Simulation summary

| Compound | System | Functional | Remark | Reacting Si–Si distance in the transition state [angstrom] | Length of the reacting Si–Ti bond in the transition-state structure [angstrom] |
|---|---|---|---|---|---|
| bare TiN(100) surface | reaction Si2Cl6 → SiCl3* + SiCl3* at a full inhibitor layer of aniline (bound by aniline → C6H6N* + ½ H2; 4.5 per nm²), 1.78 nm² cell | r2SCAN+rVV10 | other bonds change too; the inhibitors move aside, over an unknown barrier | 3.63 | 2.85 |